Within HISS, the neutral germanium vacancy (next to 4 Si) in CGe3Si2 (space group I-4m2) (cell size N_atoms = 54) is found to have a density of states within about 0.4 eV of the Fermi energy of 0.043 states/eV per atom.

Within vdW-DF, the (100) surface of Mg4LaIr2 (space group P42/mnm) (8.4 Å film) is found to have a WF of 3.17 eV.

Within DFT-HSE06, a (10-10) slab of BaGa5 (about 8 Å thick, with platinum in place of the outermost gallium) is found to have a calculated band gap of 0.00 eV.

Within DFT-PBEsol, Ca2Ir3ZnGa4 (space group P-4m2) is found to have a length of lattice vector a of 4.049 Å and a unit-cell parameter c of 10.90 Å.